Simulation summary

Calculations on BiGaO3 (space group P4mm) with r2SCAN shifted to the HSE06 gap+SOC yield a RI (long-wavelength limit) of 2.32, an ε∞ of 5.37, a n at 589 nm of 2.42, a static electronic birefringence of 0.189, a birefringence at 589 nm of 0.237 and a V-number of 16.

Calculations on AlAgBa₂S₄ (space group P2₁/c) with r2SCAN+rVV10 shifted to the HSE06 gap yield a RI (long-wavelength limit) of 2.24, an ε∞ of 5.03, a n at 589 nm of 2.34, a static electronic birefringence of 0.087, a birefringence at 589 nm of 0.103 and a V-number of 18.